First-principles data

reaction [Co(C6H5N3)(H2O)5]³⁺ ⇌ [Co(C6H5N3)(OH)(H2O)4]²⁺ + H⁺ in aqueous solution, ligand, in any protonation state: benzotriazole; ωB97M-V/C-PCM//B3LYP-D4 with no outer waters and a literature proton hydration energy (remark: the same calculation in ωB97M-V/SMD missed its lab check); ionisation constant pKa at 25 °C -10.9
aqueous-phase deprotonation [Bi(C4H5O6)(H2O)7]²⁺ → [Bi(C4H4O6)(H2O)5]⁺ + H⁺ + 2 H2O, ligand, in any protonation state: L-tartrate; ωB97M-V/SMD//B3LYP-D4 with no outer waters and a literature proton hydration energy (remark: this method missed its lab check; the method's mean absolute error on like measurements is 4.1 log units); ionisation constant pKa at 25 °C -5.9; standard reaction Gibbs energy at 25 °C -33.7 kJ mol⁻¹
aqueous acid–base equilibrium [Pt(C3H2O4)(H2O)2] ⇌ H⁺ + [Pt(C3H2O4)(OH)(H2O)]⁻, ligand, in any protonation state: malonate; ωB97M-V/SMD//B3LYP-D4 with 12 explicit outer waters (remark: this method missed its lab check; the method's mean absolute error on like measurements is 1.6 log units); ionisation constant pKa at 25 °C 6.8; standard reaction Gibbs energy at 25 °C 38.6 kJ mol⁻¹
reaction [Zn(C10H13N2O8)]⁻(aq) ⇌ [Zn(C10H12N2O8)]²⁻(aq) + H⁺(aq), ligand, in any protonation state: ethylenediaminetetraacetate; PBE0-D3(BJ)/SMD//B3LYP-D4 with 12 explicit outer waters (remark: the same calculation in ωB97M-V/SMD missed its lab check; the method's mean absolute error on like measurements is 2.2 log units); ionisation constant pKa at 25 °C 4.7
proton dissociation step [Ce(HO2)2(H2O)5]^2+ <=> [Ce(HO2)(O2)(H2O)5]^+ + H^+ in water, ligand, in any protonation state: peroxide; r²SCAN-D4/SMD//B3LYP-D4 with 12 explicit outer waters (remark: the same calculation in ωB97M-V/SMD missed its lab check; the method's mean absolute error on like measurements is 2.6 log units); ionisation constant pKa at 25 °C -1.3
reaction [VOF(H2O)4]⁺(aq) ⇌ [VOF(OH)(H2O)3](aq) + H⁺(aq); r²SCAN-D4/SMD//B3LYP-D4 with no outer waters and a literature proton hydration energy (remark: the same calculation in ωB97M-V/SMD missed its lab check; the method's mean absolute error on like measurements is 4.0 log units); ionisation constant pKa at 25 °C 4.0
reaction [Mn(H3SiO4)(H2O)5]⁺(aq) ⇌ [Mn(H3SiO4)(OH)(H2O)4](aq) + H⁺(aq), ligand, in any protonation state: silicate; r²SCAN-D4/SMD//B3LYP-D4 with 12 explicit outer waters (remark: the same calculation in ωB97M-V/SMD missed its lab check; the method's mean absolute error on like measurements is 2.6 log units); ionisation constant pKa at 25 °C 7.1
reaction [La(C2H7O7P2)(H2O)7]²⁺ ⇌ [La(C2H6O7P2)(H2O)6]⁺ + H2O + H⁺ in aqueous solution, ligand, in any protonation state: 1-hydroxyethane-1,1-diphosphonate; r²SCAN-D4/SMD//B3LYP-D4 with 12 explicit outer waters (remark: the same calculation in ωB97M-V/SMD missed its lab check; the method's mean absolute error on like measurements is 2.6 log units); ionisation constant pKa at 25 °C -3.6
the aqueous equilibrium [Pb(C2H4NO2)(H2O)3]⁺ ⇌ [Pb(C2H4NO2)(OH)(H2O)] + H2O + H⁺, ligand, in any protonation state: glycinate; ωB97M-V/SMD//B3LYP-D4 with no outer waters and a literature proton hydration energy (remark: this method missed its lab check; the method's mean absolute error on like measurements is 4.1 log units); ionisation constant pKa at 25 °C 6.0; standard reaction Gibbs energy at 25 °C 34.0 kJ mol⁻¹
reaction [Pb(C6H5O2)(H2O)2]⁺(aq) ⇌ [Pb(C6H4O2)(H2O)2](aq) + H⁺(aq), ligand, in any protonation state: catecholate; ωB97M-V/SMD//B3LYP-D4 with 12 explicit outer waters (remark: this method missed its lab check; the method's mean absolute error on like measurements is 1.6 log units); ionisation constant pKa at 25 °C 3.9; standard reaction Gibbs energy at 25 °C 22.0 kJ mol⁻¹
reaction [Ti(C6H7O7)(OH)(H2O)3]²⁺ ⇌ [Ti(C6H6O7)(OH)(H2O)2]⁺ + H2O + H⁺ in aqueous solution, ligand, in any protonation state: citrate; PBE0-D3(BJ)/SMD//B3LYP-D4 with 12 explicit outer waters (remark: the same calculation in ωB97M-V/SMD missed its lab check; the method's mean absolute error on like measurements is 2.2 log units); ionisation constant pKa at 25 °C -5.4
aqueous-phase deprotonation [Ce(C3H3O4)(OH)(H2O)6]²⁺ → [Ce(C3H2O4)(OH)(H2O)4]⁺ + H⁺ + 2 H2O, ligand, in any protonation state: malonate; LC-ωPBE-D3(BJ)/SMD//B3LYP-D4 with no outer waters and a literature proton hydration energy (remark: the same calculation in ωB97M-V/SMD missed its lab check; the method's mean absolute error on like measurements is 4.1 log units); ionisation constant pKa at 25 °C -2.7
reaction [Sr(C2H4NO2)(H2O)7]⁺(aq) ⇌ [Sr(C2H4NO2)(OH)(H2O)6](aq) + H⁺(aq), ligand, in any protonation state: glycinate; r²SCAN-D4/SMD//B3LYP-D4 with no outer waters and a literature proton hydration energy (remark: the same calculation in ωB97M-V/SMD missed its lab check; the method's mean absolute error on like measurements is 4.0 log units); ionisation constant pKa at 25 °C 16.9
reaction [Fe(C10H12N2O8)(H2O)]⁻(aq) ⇌ [Fe(C10H12N2O8)(OH)]²⁻(aq) + H⁺(aq), ligand, in any protonation state: ethylenediaminetetraacetate; ωB97M-V/SMD//B3LYP-D4 with no outer waters and a literature proton hydration energy (remark: this method missed its lab check; the method's mean absolute error on like measurements is 4.1 log units); ionisation constant pKa at 25 °C 11.2; standard reaction Gibbs energy at 25 °C 63.8 kJ mol⁻¹
the aqueous equilibrium [Pb(H3SiO4)(H2O)3]⁺ ⇌ [Pb(H3SiO4)(OH)(H2O)2] + H⁺, ligand, in any protonation state: silicate; DLPNO-CCSD(T)/CBS//B3LYP-D4 plus ωB97M-V/SMD solvation with no outer waters and a literature proton hydration energy (remark: the same calculation in ωB97M-V/SMD missed its lab check; the method's mean absolute error on like measurements is 4.4 log units); ionisation constant pKa at 25 °C 7.5
aqueous equilibrium [Cu(C10H12N2O8)]²⁻ + H2O ⇌ [Cu(C10H12N2O8)(OH)]³⁻ + H⁺, ligand, in any protonation state: ethylenediaminetetraacetate; ωB97M-V/SMD//B3LYP-D4 with 12 explicit outer waters (remark: this method missed its lab check; the method's mean absolute error on like measurements is 1.6 log units); ionisation constant pKa at 25 °C 9.8; standard reaction Gibbs energy at 25 °C 55.7 kJ mol⁻¹
proton dissociation step [Cr(C2HO4)(H2O)4]^2+ <=> [Cr(C2O4)(H2O)4]^+ + H^+ in water, ligand, in any protonation state: oxalate; r²SCAN-D4/SMD//B3LYP-D4 with no outer waters and a literature proton hydration energy (remark: the same calculation in ωB97M-V/SMD missed its lab check; the method's mean absolute error on like measurements is 4.0 log units); ionisation constant pKa at 25 °C -9.9
proton dissociation step [Ce(C2HO4)(H2O)7]^2+ <=> [Ce(C2O4)(H2O)7]^+ + H^+ in water, ligand, in any protonation state: oxalate; ωB97M-V/C-PCM//B3LYP-D4 with no outer waters and a literature proton hydration energy (remark: the same calculation in ωB97M-V/SMD missed its lab check); ionisation constant pKa at 25 °C -4.5
reaction [TaO(H3SiO4)(OH)3(H2O)]⁻(aq) ⇌ [TaO(H2SiO4)(OH)3(H2O)]²⁻(aq) + H⁺(aq), ligand, in any protonation state: silicate; LC-ωPBE-D3(BJ)/SMD//B3LYP-D4 with no outer waters and a literature proton hydration energy (remark: the same calculation in ωB97M-V/SMD missed its lab check; the method's mean absolute error on like measurements is 4.1 log units); ionisation constant pKa at 25 °C 15.0
reaction [Ce(C6H6O7)(H2O)6]⁺(aq) ⇌ [Ce(C6H5O7)(H2O)6](aq) + H⁺(aq), ligand, in any protonation state: citrate; r²SCAN-D4/SMD//B3LYP-D4 with no outer waters and a literature proton hydration energy (remark: the same calculation in ωB97M-V/SMD missed its lab check; the method's mean absolute error on like measurements is 4.0 log units; Ce's f orbital was held fixed, which can move it by several kJ/mol); ionisation constant pKa at 25 °C 3.8
aqueous acid–base equilibrium [Ru(C10H13N2O8)(H2O)] ⇌ H⁺ + [Ru(C10H12N2O8)(H2O)]⁻, ligand, in any protonation state: ethylenediaminetetraacetate; ωB97M-V/SMD//B3LYP-D4 with 12 explicit outer waters (remark: this method missed its lab check; the method's mean absolute error on like measurements is 1.6 log units; a structure keeps a stray imaginary mode); ionisation constant pKa at 25 °C 1.1; standard reaction Gibbs energy at 25 °C 6.5 kJ mol⁻¹
the aqueous equilibrium [Ru(SO4)(H2O)5] ⇌ [Ru(SO4)(OH)(H2O)4]⁻ + H⁺, ligand, in any protonation state: sulfate; r²SCAN-D4/SMD//B3LYP-D4 with no outer waters and a literature proton hydration energy (remark: the same calculation in ωB97M-V/SMD missed its lab check; the method's mean absolute error on like measurements is 4.0 log units; a structure keeps a stray imaginary mode); ionisation constant pKa at 25 °C 12.1
the aqueous equilibrium [Ce(C2H4NO2)2(H2O)5]⁺ ⇌ [Ce(C2H4NO2)2(OH)(H2O)3] + H2O + H⁺, ligand, in any protonation state: glycinate; LC-ωPBE-D3(BJ)/SMD//B3LYP-D4 with no outer waters and a literature proton hydration energy (remark: the same calculation in ωB97M-V/SMD missed its lab check; the method's mean absolute error on like measurements is 4.1 log units); ionisation constant pKa at 25 °C 12.6
aqueous acid–base equilibrium [Ti(C6H4O2)2(H2O)2] ⇌ H⁺ + [Ti(C6H4O2)2(OH)(H2O)]⁻, ligand, in any protonation state: catecholate; LC-ωPBE-D3(BJ)/SMD//B3LYP-D4 with no outer waters and a literature proton hydration energy (remark: the same calculation in ωB97M-V/SMD missed its lab check; the method's mean absolute error on like measurements is 4.1 log units); ionisation constant pKa at 25 °C 2.3